We ran LDA on Ti2Pt2GeSi in R3m (remark: doubtful: it includes the strain energy of another functional's geometry) and found that its formation energy from the elements is -0.94 eV/atom.
We ran LDA on Cu4Sn in I4/m and found that its electronic DOS in a window of about ±0.4 eV centered on the Fermi energy is 0.266 states/eV per atom.
We ran B1WC on Y2ScGaN4 in R3m and found that its calculated energy gap is 1.54 eV.
We ran LDA on CaTlI3 in P2_1/m and found that its volume is 37.6 Å^3/atom.
We ran PBEsol on K2AuCuSe2 in C2/m and found that its volume is 30.8 Å^3/atom.
When NbPt2S3Se3 in P3m1 is calculated with vdW-DF, the volume is 22.7 Å^3/atom.
When Ti5W4 in P-3m1 is calculated with HISS, the calculated energy gap is 0.00 eV.
We ran HLE16 on AlSb in P4_2/mnm and found that its orientationally averaged electronic relative permittivity εr,∞ is 9.222 and its polarization-averaged long-wavelength refractive index is 3.037. In the lab, AlSb (F-43m) shows a refractive index of 3.18. In the lab, AlSb (cubic, F-43m) shows an electronic permittivity of 9.88.